{"formula": "trigonal InScMo2O8", "sg": "P-3m1", "xc": "TM", "orientationally averaged effective hole mass (harmonic average) [m_0]": 1.407}
{"formula": "orthorhombic MgCd4S2Se3", "sg": "Imm2", "xc": "DFT-PBEsol", "remark": "doubtful", "ε_s": 9.8}
{"formula": "orthorhombic CoAu5", "sg": "Cmmm", "xc": "DFT-HSE06", "remark": "not the ground state", "mean atomic volume [Å3/atom]": 16.9}
{"formula": "orthorhombic Ti3Ir2ZnGa2Al", "sg": "Amm2", "xc": "DFT-r2SCAN", "theoretical density [g/cm^3]": 9.322, "mean NN distance [angstrom]": 2.614, "a [angstrom]": 2.964, "unit-cell edge length b [angstrom]": 12.58, "c-axis length [angstrom]": 7.258, "average distance from the Zn site to its 11 nearest neighbors [angstrom]": 2.693}
{"formula": "trigonal CdHg2ZnTe4", "sg": "P3m1", "xc": "PET-OMat-S+D3(BJ) (machine-learned potential)", "softest optical mode frequency at q = 0 (negative if unstable) [cm⁻¹]": 15.13}
{"formula": "Ba2RuRhSn2", "sg": "P-4m2", "case": "on the lattice of Ba2RuRhGe2", "xc": "DFT-PBEsol", "mean NN distance [angstrom]": 2.823, "average distance from the Sn site to its 4 nearest neighbors [angstrom]": 2.588}
{"formula": "Cs2Sn2Cl5I", "sg": "Amm2", "case": "+2% biaxial strain in the (001) plane", "xc": "DFT-PBEsol", "mean atomic volume [Å3/atom]": 36.9}
{"formula": "monoclinic Sc2O2IBr", "sg": "C2/m", "xc": "r2SCAN+D3(BJ)-ATM", "theoretical electronic band gap [eV]": 2.34}
{"formula": "tetragonal Na2CdOTe", "sg": "P4/mmm", "xc": "DFT-r2SCAN", "a [angstrom]": 4.642, "theoretical density [g/cm^3]": 5.183, "mean NN distance [angstrom]": 2.472}
{"formula": "trigonal ZnS", "sg": "P3m1", "xc": "DD-RSH-CAM", "theoretical electronic band gap [eV]": 4.14, "experiment": "ZnS (sphalerite, F-43m): band gap 3.8 eV (p-type)"}
{"formula": "chalcopyrite MgGeP2", "case": "+1.5% shear strain between [100] and [001]", "xc": "DFT-PBEsol", "theoretical electronic band gap [eV]": 1.28, "experiment": "unstrained MgGeP2 (sphalerite, F-43m): band gap 2.0 eV"}
{"formula": "tetragonal Sb4GaNAs4", "sg": "I-4", "case": "on the lattice of In4GaNAs4", "xc": "DFT-r2SCAN", "D(E) averaged from about 0.2 eV below to about 0.2 eV above E_F [states/eV per atom]": 0.377}
{"formula": "orthorhombic Li5NBr2", "sg": "Immm", "case": "+3.38% shear strain between [010] and [100]", "xc": "B1WC", "theoretical electronic band gap [eV]": 3.28}
{"formula": "fcc Au", "case": "+3% biaxial strain in the (111) plane, other dimensions held", "xc": "DFT (LDA)", "D(E) averaged from about 0.2 eV below to about 0.2 eV above E_F [states/eV per atom]": 0.291, "average Fermi velocity [10⁵ m/s]": 13.24, "direction-averaged Drude plasma frequency [eV]": 8.754, "intraband plasma frequency ω_p (E ∥ ab) [eV]": 8.723, "free-carrier plasma energy in the c direction [eV]": 8.815, "ρ × λ (directional average) [10⁻¹⁶ Ω m²]": 8.601, "experiment": "unstrained Au (Fm-3m): plasma energy 9.03 eV, plasma energy 9.01 eV (unscreened Drude value), plasma energy 8.6 eV (Drude model)"}
{"formula": "triclinic BaSiTe3", "sg": "P-1", "xc": "MS-PBEl", "remark": "doubtful", "orientationally averaged effective hole mass (harmonic average) [m_0]": 0.959}
{"formula": "Ti2N", "sg": "R-3m", "xc": "DFT-r2SCAN", "theoretical density [g/cm^3]": 4.874, "mean NN distance [angstrom]": 2.071, "a [angstrom]": 3.009, "c-axis length [angstrom]": 14.30, "average distance from the Ti site to its 3 nearest neighbors [angstrom]": 2.071, "experiment": "Ti2N (P42/mnm): density 4.91 g/cm³ (X-ray density)"}
{"formula": "orthorhombic LaLuCo2Si2", "sg": "Imma", "case": "-1.2% uniaxial strain along [100]", "xc": "DFT-PBEsol", "mean atomic volume [Å3/atom]": 17.7}
{"formula": "delta1-MoN", "case": "+3.6% shear strain between [11-20] and [0001]", "xc": "DFT-PBEsol", "theoretical electronic band gap [eV]": 0.00, "experiment": "unstrained MoN (phase not stated): band gap 0 eV (a metal, no gap)"}
{"formula": "orthorhombic RbLiBr2", "sg": "Immm", "case": "at 1.5 GPa", "xc": "WC", "theoretical electronic band gap [eV]": 4.21}
{"formula": "monoclinic AgMnO2", "sg": "C2/m", "case": "+2% biaxial strain in the (100) plane, other dimensions held", "xc": "DFT-PBEsol", "remark": "not the ground state; without LO-TO splitting", "maximum zone-center phonon frequency (no LO-TO splitting) [cm⁻¹]": 553}
{"formula": "rhombohedral Be3Hg2SSe4", "sg": "R3m", "xc": "BEEF-vdW", "mean atomic volume [Å3/atom]": 21.8}
{"formula": "orthorhombic K2PdF3Cl", "sg": "Amm2", "xc": "DFT-r2SCAN", "softest optical mode frequency at q = 0 (negative if unstable) [cm⁻¹]": 68.93, "mean clamped-ion dielectric constant": 2.497, "mean long-wavelength refractive index": 1.580}
{"formula": "rhombohedral Sr2AsI", "sg": "R-3m", "case": "+3% uniaxial strain along [1-100]", "xc": "DFT-PBEsol", "E_strained − E_unstrained [meV per atom]": 4.625, "uniaxial stress σ (positive in tension) [GPa]": 1.438}
{"formula": "monoclinic Cd3Al3SbAs2Se3", "sg": "Cm", "xc": "DFT-r2SCAN", "ε_s": 10.6}